First-principles data

VInF₃ [#221], -1% biaxial strain in the (111) plane by GW (G₀W₀@HSE06) => calculated band-gap energy 3.07 eV
PtPdSe₄ [#14], +4.5% biaxial strain in the (001) plane by optB88-vdW (remark: doubtful: it relaxed to a cell whose proportions differ from the given one's by over 8%) => calculated band-gap energy 0.00 eV
Zn3TaVO8 [Cmc21] by AK13 => calculated band-gap energy 3.39 eV
Hf₂GaSb₃ [#115], on the lattice of Hf2SnSb3 by DFT-PBEsol => calculated band-gap energy 0.00 eV
V2Cr2Mo [Amm2] by DFT (LDA) => calculated band-gap energy 0.00 eV
Ge4F4I3Br [Cm] by DFT-HSE06 => calculated band-gap energy 3.26 eV
CsCaSb [#129] by DFT-r2SCAN => calculated band-gap energy 2.08 eV
Ti [P6/mmm], -2.4% uniaxial strain along [1-100] by DFT-PBEsol => calculated band-gap energy 0.00 eV; vs expt.: unstrained Ti (hexagonal): band gap = 0 eV (a metal, no gap)
ZnReO3 [R-3] by GW (G₀W₀@r²SCAN) => calculated band-gap energy 1.23 eV
cubic RbMgCl₃ by DFT-HSE06 => calculated band-gap energy 5.64 eV
Pb₂Cd₂S₃Se [#166], +2.4% shear strain between [1-100] and [0001] by DFT-HSE06 => calculated band-gap energy 1.18 eV
La4SnGe3 [Cm], -3% biaxial strain in the (010) plane by HSE12s => calculated band-gap energy 0.00 eV
La₄C₄S₃O [#8] by r²SCAN+D3(BJ) => calculated band-gap energy 2.28 eV
FrKI₂ [#166], +3% biaxial strain in the (0001) plane, other dimensions held by r²SCAN+rVV10 => calculated band-gap energy 3.94 eV
L10 MnPd [#123], +1% biaxial strain in the (001) plane by DFT-HSE06 => calculated band-gap energy 0.00 eV
K₂NaRbAg₂Bi₂ [#6] by MN15-L => calculated band-gap energy 0.59 eV